Computed values

## hafnium pyrovanadate (HfV2O7) (space group #5), He_i
r2SCAN results
remark: in a cell of 20 atoms
single-atom helium binding energy in the host: -0.21 eV
lattice volume expansion due to a single helium interstitial: 3.3 Å³

## AlWO4 (space group P-421m), (211) surface
r²SCAN+U results
E_surf: 1.50 J m-2